First-principles data

[HSEsol] Ba1 Hf2 O6 Pb1 (Pmm2), substitutional nitrogen impurity at the oxygen site (N_O) (site 4 of 4), doped with 4.17% nitrogen: theoretical widest gap in the density of states around E_F = 2.353 eV, theoretical E_gap (HOMO-LUMO) = 1.629 eV, total spin magnetic moment of the cell = 1 μB, max. atomic spin moment m_s = 0.521 μB
[DFT (PBEsol)] CoNi3Al3 (Imm2), (100) surface, 4.0 Å film: total magnetic moment per atom = 0.2 Bohr magnetons per atom
[DFT (PBEsol)] Sc2In2S (R-3m), (11-20) surface, 8.7 Å film: surface energy per unit area = 1.0 J m⁻²
[DFT (PBEsol)] Co1 Eu1 Ge3 (I4mm), (100) surface plane, film 6.4 angstroms in thickness: max. atomic spin moment m_s = 6.752 μB
[HSE06 hybrid DFT] As1 Cu3 S4 (I-42m), substitutional tin impurity at the arsenic site (Sn_As), 1 of 4 replaced: DOS within ~0.4 eV of E_F = 0.225 states/eV per atom
[r2SCAN meta-GGA] kesterite CZGS (I-4), substitutional rhodium impurity at the germanium site (Rh_Ge), 1 of 4 replaced: length of lattice vector a = 5.317 Å, lattice constant c = 10.45 Å, mean distance between the dopant and its 4 nearest neighbours = 2.274 Å, ΔV_atom/V_atom = -0.333 %
[MS-PBEl] Co2 P2 Zr1 (P-3m1) (remark: doubtful: it includes the strain energy of another functional's geometry): ΔH_f = -0.9 eV per atom
[BEEF-vdW] Ga5As2Sb3 (Cm) (remark: doubtful: it includes the strain energy of another functional's geometry): ΔH_f = -0.2 eV per atom
[DFT (PBEsol)] Au1 In4 Sb1 (R-3m), (11-20) surface plane, film 4.6 angstroms in thickness: surface energy per unit area = 0.5 J m⁻²
[BEEF-vdW] 9R-barium ruthenate (R-3m), substitutional arsenic impurity at the oxygen site (As_O) (site 1 of 2), 1 of 18 replaced: DOS within ~0.4 eV of E_F = 0.617 states/eV per atom
[DFT-LDA] sulphur (P3_2), platinum substitutional (Pt_S) (site 1 of 2), 1 of 27 replaced (remark: doubtful: it includes the strain energy of another functional's geometry): ΔE_sub = 0.6 eV
[r2SCAN meta-GGA] B2 Cr2 Ni1 (Immm): ΔH_f = -0.3 eV per atom
[r2SCAN meta-GGA] Cu1 Mn4 O8 (C2/m), (100) surface plane, film 11.3 angstroms in thickness: total magnetic moment per atom = 1.0 Bohr magnetons per atom
[HSE06 hybrid DFT] Au1 Ru2 Y3 (P4/mmm), (110) surface plane, film 7.2 angstroms in thickness: DOS within ~0.2 eV of E_F = 0.802 states/eV per atom
[WC] Ag3 Sn1 (P6_3/mmc), (0001) surface plane, film 9.5 angstroms in thickness: DOS within ~0.2 eV of E_F = 0.290 states/eV per atom
[r²SCAN+D3(BJ)] Nb2 Pd1 Se6 (C2/m): length of lattice vector a = 12.53 Å, b-axis lattice constant = 3.382 Å, lattice constant c = 10.44 Å